Compound & Symmetry & Case & Method & Remark & Result \\
\hline
SnCdNa2S4 & I-4 & - & r²SCAN and r²SCAN+rVV10 & - & no 2.060; refractive index for polarisation parallel to the c-axis 2.057 \\
WC-type MoN & - & at T = 300 K & r²SCAN & - & cubic force at classical thermal amplitudes (% of harmonic) 18; percentage of the inverse lifetime of heat-carrying phonons due to four-phonon collisions 2; Wigner coherence term as a percentage of total κL 1 \\
InSbSe & Pm & - & r²SCAN+rVV10 and r²SCAN & - & 11 component of the elastic stiffness tensor in Voigt notation 44.3 GPa; 12 component of the elastic stiffness tensor in Voigt notation 17.8 GPa; 13 component of the elastic stiffness tensor in Voigt notation 8.0 GPa; 22 component of the elastic stiffness tensor in Voigt notation 68.6 GPa; 23 component of the elastic stiffness tensor in Voigt notation 10.2 GPa; 33 component of the elastic stiffness tensor in Voigt notation 27.6 GPa \\
FeCo2O4 & Imma & at T = 300 K & r²SCAN+U & - & wavenumber below which modes carry 50% of the heat in a polycrystal with 100 nm grains 111 cm⁻¹; wavenumber below which modes carry 90% of the heat in a polycrystal with 100 nm grains 263 cm⁻¹ \\
bertrandite Be4Si2O9H2 & - & - & r²SCAN & signs depend on the cell's orientation & second-order non-linear optical coefficient d32 -0.39 pm/V; second-order non-linear optical coefficient d33 -0.19 pm/V; second-order non-linear optical coefficient d31 -0.12 pm/V \\
HfF4 & C2/c & - & r²SCAN & - & average phonon frequency of the Hf atoms 182 cm⁻¹; average phonon frequency of the F atoms 327 cm⁻¹ \\
ZnSO4 & F-43m & - & r²SCAN & has imaginary modes & frequency of the most unstable phonon mode -124 cm⁻¹; upper limit of the phonon spectrum 1288 cm⁻¹; highest zone-center longitudinal optical phonon frequency 1280 cm⁻¹ \\
PdGeS & Pca21 & - & r²SCAN & - & max. thickness-shear k² 0.6 %; maximum e31,f 0.63 C/m2; largest piezoelectric energy harvesting (PEH) figure of merit 1.4 GPa \\
KH5P2O8 & P21/c & - & r²SCAN & - & 1D u_rms(K) at 298 K 0.173 angstrom; 1D u_rms(H) at 298 K 0.197 angstrom; 1D u_rms(P) at 298 K 0.145 angstrom; 1D u_rms(O) at 298 K 0.181 angstrom \\
ScAuSrSe3 & P21/m & holes & HSE06 with spin–orbit coupling & - & maximum power factor per unit relaxation time (PF/τ) at 300 K 5.3 ×10¹⁰ W/(m K² s); maximum power factor per unit relaxation time (PF/τ) at 600 K 12 ×10¹⁰ W/(m K² s); maximum power factor per unit relaxation time (PF/τ) at 900 K 17 ×10¹⁰ W/(m K² s) \\
AlCsH4 & Pnma & - & r²SCAN & - & average phonon frequency of the Cs atoms 48 cm⁻¹; average phonon frequency of the Al atoms 220 cm⁻¹; average phonon frequency of the H atoms 951 cm⁻¹ \\
SrCuF4 & I4/mcm & - & PBEsol+U & - & maximum polar LO phonon wavenumber 543 cm⁻¹ \\
HfIn2Se3 & P21/m & - & r²SCAN+rVV10 & - & phonon free energy at 50 K 18 meV per atom; phonon free energy at 100 K 9 meV per atom; phonon free energy at 200 K -22 meV per atom; phonon free energy at 298 K -65 meV per atom; phonon free energy at 600 K -241 meV per atom; phonon free energy at 1000 K -534 meV per atom \\
NiTiGe & Pnma & - & r²SCAN with spin–orbit coupling & The undoped crystal's own electrons and holes change the coefficient by 10 μV/K or more up to 10²¹ per cm³ at 300 K, up to 10²¹ at 600 K and up to 10²¹ at 900 K, and the second set's often at heavier doping and lower temperature too. Those values, of which some even have their sign reversed, hang on the overlap, and on giving electrons and holes the same relaxation time. HSE06 gives these bands no gap & intrinsic Saa(300 K) 21 μV K⁻¹; intrinsic Saa(600 K) -3 μV K⁻¹; intrinsic Saa(900 K) -30 μV K⁻¹; intrinsic Seebeck coefficient along the b axis at 300 K -28 μV K⁻¹; intrinsic Seebeck coefficient along the b axis at 600 K -21 μV K⁻¹; intrinsic Seebeck coefficient along the b axis at 900 K -8 μV K⁻¹ \\
EuK4P2S8 & Ibam & - & r²SCAN+rVV10 & - & pressure dependence ∂νi/∂P of the highest-frequency vibration 5.5 cm-1/GPa; Grüneisen parameter of the highest-frequency mode 0.24; lowest mode Grüneisen constant from 50 cm-1 upwards 0.11; K 26 GPa \\
AlGaSb2 & R3m & holes & HSE06 with spin–orbit coupling & - & thermopower S with 1e+18 carriers/cm³ at 300 K 408 μV K⁻¹; thermopower S with 1e+19 carriers/cm³ at 300 K 218 μV K⁻¹; thermopower S with 1e+20 carriers/cm³ at 300 K 76 μV K⁻¹; thermopower S with 1e+21 carriers/cm³ at 300 K 26 μV K⁻¹ \\